Computed values

- OH-terminated α-cristobalite SiO₂(101) bearing 4.9 single Si–OH groups per square nanometer, surface O atom (bonded to H and Si, and to Ga of the adsorbate; level with the adsorbate-free surface's top heavy atom) beside the adsorbed product of the step O-GaEt2* → O-Ga(CH2CH2)* + C2H6 (earlier: GaEt3 binds at O-H and loses Et as C2H6), adsorption density 0.61 nm⁻²: r2SCAN on r2SCAN+rVV10 geometries (remark: the product may have lower forms) ground-state QTAIM charge of O -1.46 e, QTAIM charge of O in the presence of the core hole, including the hole's charge -0.91 e
- zincblende Si₀.₅Ge₀.₅, Mn interstitial, an ordered alloy, charge +1, spin 2, about C3v symmetry, nucleus: Mn with 4 Si at 2.40 to 2.52 Å and 6 Ge at 2.81 to 2.83 Å, part of the defect and with the most spin: PBEsol on HSE06 geometries (remark: transition-metal guests' couplings missed their lab check; the orbital term is left out, and may be large) ⁵⁵Mn isotropic hyperfine coupling constant -80.5 MHz, ⁵⁵Mn anisotropic hyperfine coupling b (A∥ = a + 2b) -12.8 MHz
- beta-Ga₂O₃ in C2/m, monoclinic, Zn substituting for Ga adjacent to Ca substituting for Ga, charge -1, spin 1/2, on the Ga site with 4 O at a mean 1.84 Å and the Ga site with 6 O at a mean 2.00 Å, about C1 symmetry, nucleus: Ga with 4 O at 1.83 to 1.87 Å, 3.43 Å from the atom with the most spin: HSE (remark: the isotropic part lacks core polarization) Fermi contact term for ⁶⁹Ga -15.0 MHz, b(⁶⁹Ga) (axial hf term, A∥ = a + 2b) 0.34 MHz
- monoclinic HfO2 in P21/c, Y on Hf's site next to a vacancy of O, on the O site with 3 Hf neighbours at a mean 2.08 Å, net spin 1 μB at charge 0 and 0 μB at charge -1: DD-r2SCAN (remark: such values missed their lab check) vertical emission energy for radiative capture of an electron by the defect in charge state 0 0.61 eV, E_opt (vertical), electron photoionization to the conduction band from charge -1 2.50 eV
- V_O near the a-La₂O₃/a-HfO₂ interface, within a-La₂O₃, 4.5 Å beyond interface 2, first shell of 4 La: HSE (remark: one site in one model; this method missed its lab check) Fermi contact coupling of 139La at the atom carrying the most spin, charge state +1 340.0 MHz
- bare MgO(100), ordered monolayer of the phosphonic acid C12H27O3P (R-PO(OH)2 → RPO3H* + H*, R = dodecyl, H* on a surface anion), 3.79 molecules per nm², 1 per cell: rev-vdW-DF2 (remark: this kind of calculation missed its lab check; such tilts were far too large) chain tilt θ_t away from the perpendicular to the surface 48 deg
- Ge, substitutional Cu, at the measured lattice, charge -2, spin 1/2, about Cs symmetry, nucleus: Ge with 1 Cu at 2.35 Å and 3 Ge at 2.44 to 2.46 Å, with the most spin: HSE (remark: probably depends on the cell's size; sensitive to the k-mesh; the isotropic part lacks core polarization) isotropic ⁷³Ge hyperfine constant -91.2 MHz, uniaxial part (A∥ − A_iso)/2 of the Ge-73 hyperfine tensor -9.98 MHz
- ordered Hf₀.₅Zr₀.₅O₂ in Pc, monoclinic, O-site vacancy adjacent to Y substituting for Hf, atomically ordered alloy, global-minimum geometry for each charge state q: HSE (remark: not checked against measurements) change in defect formation energy at -1.5% volumetric strain under hydrostatic deformation, charge state -1, Fermi level at the VBM 101 meV, change in defect formation energy at +1.5% volumetric strain under hydrostatic deformation, charge state -1, Fermi level at the VBM -101 meV, formation enthalpy change of the defect in charge state -1 with -2% equibiaxial strain in the (001) plane, Fermi energy at the valence-band edge 165 meV, formation enthalpy change of the defect in charge state -1 with +2% equibiaxial strain in the (001) plane, Fermi energy at the valence-band edge -197 meV, ΔE_f (q = -1, E_F = E_VBM) at -1% strain under uniaxial stress along [100] -3 meV, ΔE_f (q = -1, E_F = E_VBM) at +1% strain under uniaxial stress along [100] 0 meV